Computed values

When the (101) surface of Zr4AgZn (space group P4/mmm) (9.4 Å film) is calculated with PBEsol, the work function is 3.4 eV.
We ran SOGGA on the YCaO4 (010) surface (space group Cm, #8) (3.7 Å thick film) and found that its work function is 4.7 eV.
We ran HSEsol on the Sn2AuPdSr (100) surface (space group P4/nmm, #129) (4.7 Å thick film) and found that its work function is 3.7 eV.
We ran PBEsol on the AgIr2Mg6 (10-10) surface (space group P-3m1, #164) (7.9 Å thick film) and found that its work function is 3.9 eV.
When the Cu2Ti3O (001) surface (space group P4_132, #213) (5.0 Å thick film) is calculated with vdW-DF-cx, the work function is 3.5 eV.
We ran vdW-DF3-opt1 on a thin film exposing the (100) face of AlMoSb (~9 Å thick, outermost Al replaced by Tl) and found that its work function is 4.3 eV.
We ran PBEsol on the GaNi2La (10-10) surface (space group P6_3/mmc, #194) (7.2 Å thick film) and found that its work function is 3.4 eV.
We ran PBEsol on the (001) surface of Nb2B3 (space group Cmcm) (9.3 Å film) and found that its work function is 4.2 eV.
When the RuTa8 (110) surface (space group I4/mmm, #139) (20.7 Å thick film) is calculated with r2SCAN, the work function is 4.9 eV.
When a thin film exposing the (11-20) face of Hg2Yb (~10 Å thick, outermost Hg replaced by Au) is calculated with r2SCAN, the work function is 3.7 eV.
We ran PBEsol on a (100) film of MgRuGa (about 10 Å thick (on the ordered crystal's own axes), with In for the outermost Ga) and found that its work function is 4.2 eV.
We ran r2SCAN on a thin film exposing the (10-10) face of CuHf6Te2 (ca. 13 Å thick, in the ordered crystal's own setting, outermost Hf sites occupied by Ti) (remark: doubtful: the cells may be in different spin or electronic states, so their differences needn't come from the stated change) and found that its work function is 3.5 eV.